Calculated properties

When sulfur on the nitrogen site (S(N)) in Ti4C3N in Pm-3m (1 out of 4) is calculated with DFT-PBEsol (remark: doubtful), the ΔE_sub is 2.16 eV.

We ran r2SCAN+SOC on silver on the zinc site (Ag(Zn)) (4-fold site) in La2ScZn3Ga4 in C222 (1 out of 9) and found that its density of states within about 0.4 eV of the Fermi energy is 0.414 states/eV per atom.

We ran r2SCAN+D4+SOC on Mg4Ag5Bi(110) in P4/mmm (4.8 Å slab) (remark: doubtful) and found that its density of states within about 0.2 eV of the Fermi energy is 0.360 states/eV per atom.

When Mn5Fe2(001) in C2/c (6.2 Å slab) is calculated with PBEsol+DMFT, the largest persistent d-electron local moment in the paramagnet is 3.286 μB and the largest instantaneous d-electron local moment is 3.515 μB.

We ran DFT-PBEsol on Ta2V2GaGe in C2/m and found that its polycrystalline transverse sound velocity is 3.052 km/s and its θD from elastic constants is 412.3 K.

We ran hybrid DFT (HSE06) on Nb5Co5RuPt in Imm2 and found that its magnetic moment per atom is 0.70 μB per atom.

When ZrAg5(110) in P4/mmm (8.3 Å slab) is calculated with HISS, the calculated energy band gap is 0.00 eV.

We ran r2SCAN+D3(BJ)-ATM on Ag5Al2 in R-3m (remark: doubtful: it includes the strain energy of another functional's geometry) and found that its enthalpy of formation is -0.01 eV atom⁻¹.

When NbW2(10-10) in P-3m1 (3.9 Å slab) is calculated with DFT-PBEsol, the calculated energy band gap is 0.00 eV.

When MgTiZn(001) in P4/nmm (10.3 Å slab) is calculated with DFT-PBEsol, the density of states within about 0.2 eV of the Fermi energy is 0.588 states/eV per atom.

When NbMnIrAl(110) in F-43m (10.7 Å slab) is calculated with HISS (remark: doubtful: it includes the strain energy of another functional's geometry), the surface energy per unit area is 1.67 J m-2.

When Nb2Si(100) in I4/mcm (6.1 Å slab) is calculated with DFT (r2SCAN), the surface energy per unit area is 3.16 J m-2.

We ran r2SCAN+SOC on platinum on the gold site (Pt(Au)) in Sc3NiAu2 in P4/mmm (1 out of 8) and found that its density of states within about 0.4 eV of the Fermi energy is 0.654 states/eV per atom.

When HfZrSbAs in P63mc is calculated with mBEEF, the density of states within about 0.4 eV of the Fermi energy is 0.302 states/eV per atom.

We ran HISS+SOC on ScTlGeBr6 in P312 and found that its calculated min. direct gap is 4.074 eV.

When a neutral calcium-on-barium antisite (Ca(Ba)) in BaCaIrGa in R3m (28-atom supercell, referenced to the pure elements) is calculated with hybrid DFT (HSE06) (remark: doubtful: it includes the strain energy of another functional's geometry), the formation enthalpy is -0.13 eV.

We ran r2SCAN+D3(BJ)-ATM on the neutral fluorine vacancy (V(F)) (site 2 of 3) in Rb4KF5 in Immm (periodic cell with 30 atoms) and found that its total spin magnetic moment of the cell is 1 μB and its maximum spin magnetic moment on a single atom is 0.021 μB.

We ran PBEsol+D3(BJ) on a neutral interstitial oxygen atom (O(i)) in Ga6N5As in Cm (24-atom supercell, referenced to the pure elements) (remark: doubtful: it includes the strain energy of another functional's geometry) and found that its formation enthalpy is -0.24 eV.

We ran DFT (r2SCAN) on lithium aluminum selenide(110) in I-42d (4.1 Å slab) and found that its surface energy per unit area is 0.31 J m-2.

We ran HSE06+D3(BJ) on Hf2VSe3Te3 in Cm and found that its maximum spin magnetic moment on a single atom is 1.856 μB.

We ran DFT (r2SCAN) on Nb2VWC3(11-20) in R3m (4.6 Å slab) and found that its avg. NN distance rNN is 2.035 angstrom, its slab thickness between the outermost nuclei is 3.278 angstrom and its minimum nearest-neighbour distance is 1.916 angstrom.

We ran N12 on KGeTe3 in P-1 (remark: doubtful: it includes the strain energy of another functional's geometry) and found that its enthalpy of formation is -0.37 eV atom⁻¹.

When K2TlBr3(010) in Immm (9.8 Å slab) is calculated with SevenNet-0 (machine-learned potential), the surface energy per unit area is 0.08 J m-2.

When Pt5Ni4(110) in I4/mmm (11.3 Å slab) is calculated with DFT (r2SCAN), the surface energy per unit area is 1.99 J m-2.